DFT results

With PBE, we obtain for an isolated sheet of W2S3Se a computed band gap of 1.73 eV.
With RPBE, we obtain for CuMgO2 (P-6m2) a formation energy of -1.48 eV per atom.
Calculations on Al3B5N8 (P3m1) (external pressure of 1 GPa) with PBE+D3(BJ) yield a lattice constant a of 2.614 Å, a lattice constant c of 25.62 Å, a density of 2.706 g/cm³, a mean distance to the nearest neighbour of 1.633 Å, a shortest distance from N to its first shell of neighbours of 1.509 Å and a longest distance from N to its first shell of neighbours of 2.012 Å.
With PET-MAD-S 1.6 (machine-learned potential), we obtain for LuAuPF (R3m) a bulk modulus of 152 GPa.
Calculations on Sr2ZrSnO6 (Pmm2) with vdW-DF-C09 yield a computed band gap of 2.48 eV.
Calculations on InCuSn2 (Pmma) with LAK yield a density of states within about 0.2 eV of the Fermi level of 0.396 states/eV per atom.
In experiments on MnS (Fm-3m) at ambient pressure, the density is 4 g/cm³ (green form). Calculations on MnS (P63/mmc) (at 7.5 GPa) with PBEsol yield a lattice constant a of 3.202 Å, a lattice constant c of 5.526 Å, a density of 5.890 g/cm³ and a mean distance to the nearest neighbour of 2.308 Å.
With PBEsol, we obtain for Mg2Zn2SSe3 (P3m1) (-0.5% biaxial strain in the (0001) plane) an energy relative to the unstrained cell of 0.439 meV/atom and a mean in-plane stress, positive in tension of -0.531 GPa.
Calculations on HfTi3N4 (Cmmm) with PBE yield a density of states within about 0.2 eV of the Fermi level of 0.428 states/eV per atom.
With r2SCAN, we obtain for HfZrSn2Se8 (C2) (-3% (010) biaxial strain) (remark: doubtful) a hole mass (harmonic mean over directions) of 0.703 m_e.
Calculations on Y2ScInN4 (R3m) with PBEsol yield a lattice constant a of 3.352 Å, a lattice constant c of 32.23 Å, a density of 6.252 g/cm³, a mean distance to the nearest neighbour of 2.334 Å, a shortest distance from Y to its first shell of neighbours of 2.370 Å and a longest distance from Y to its first shell of neighbours of 2.413 Å.
With PBE, we obtain for an isolated sheet of WMoTe4 an electron effective mass of 0.43 electron masses.